Simulation summary

Sn2Cu3Ag3 (P-6m2, No. 187); GGA-PBEsol; formation energy from the elements: 0.04 eV atom⁻¹
GaAl3As4 (P-43m); PET-MAD-S 1.6 (machine-learned potential); formation energy from the elements: -0.57 eV atom⁻¹
Al3Cu2Ni (P4/mmm, No. 123); LDA; formation energy from the elements: -0.38 eV atom⁻¹
Al3InP4 (P-43m); GGA-PBE; formation energy from the elements: -0.53 eV atom⁻¹
Hf2CP (P-3m1); GGA-PBE; formation energy from the elements: -0.93 eV atom⁻¹
Ti2InGe (P63/mmc); GGA-PBEsol; formation energy from the elements: -0.27 eV atom⁻¹
CdPb2S2Se (P-3m1, No. 164); GGA-PBEsol; formation energy from the elements: -0.52 eV atom⁻¹
AgAuInSb (P3m1, No. 156); PW91; formation energy from the elements: -0.10 eV atom⁻¹
In2Ti (I4/mmm, No. 139); GGA-PBEsol; formation energy from the elements: -0.03 eV atom⁻¹
titanium trialuminide (P4/mmm, No. 123); GGA-PBEsol; formation energy from the elements: -0.18 eV atom⁻¹ [expt.: TiAl3 (I4/mmm): formation enthalpy -146.44 kJ/mol (298 K)]
anti-NiAs-type niobium(III) nitride; vdW-DF; formation energy from the elements: -1.31 eV atom⁻¹ [expt.: NbN (hexagonal): formation enthalpy -56.8 kcal/mol]
CuLi2Ge (F-43m, No. 216); GGA-PBEsol; formation energy from the elements: -0.34 eV atom⁻¹
Y3LiNa2S6 (C2/m, No. 12); PET-OMAD-S (machine-learned potential); formation energy from the elements: -1.90 eV atom⁻¹
NiRhRu2 (P3m1, No. 156); GGA-PBEsol; formation energy from the elements: 0.05 eV atom⁻¹
ZrTi2B6 (R-3m); PET-OMAD-S (machine-learned potential); formation energy from the elements: -1.08 eV atom⁻¹
Pd2SrP2 (I4/mmm, No. 139); r²SCAN (remark: doubtful: it includes the strain energy of another functional's geometry); formation energy from the elements: -0.90 eV atom⁻¹
RbAg3Cl4 (Pm-3m); PET-OMAD-S (machine-learned potential); formation energy from the elements: -0.67 eV atom⁻¹
GaB3P4 (P-43m); LDA (remark: doubtful: it includes the strain energy of another functional's geometry); formation energy from the elements: -0.24 eV atom⁻¹
GeC7 (P-43m, No. 215); PET-OMAD-S (machine-learned potential); formation energy from the elements: 0.67 eV atom⁻¹
MoTaN2 (Imm2, No. 44); SevenNet-0 (machine-learned potential); formation energy from the elements: -0.66 eV atom⁻¹
fluorite titanium(IV) oxide (Fm-3m, No. 225); MACE-MPA-0+D3(BJ) (machine-learned potential); formation energy from the elements: -3.00 eV atom⁻¹ [expt.: TiO2 (phase not stated): formation enthalpy -944.7 kJ/mol, or -3.264 eV/atom (298 K)]
MoTiGe (P3m1, No. 156); GGA-PBE; formation energy from the elements: -0.02 eV atom⁻¹
RuIrGeV (P4mm, No. 99); AM05; formation energy from the elements: -0.27 eV atom⁻¹
HfTaC2 (P4/mmm, No. 123); GGA-PBEsol; formation energy from the elements: -0.86 eV atom⁻¹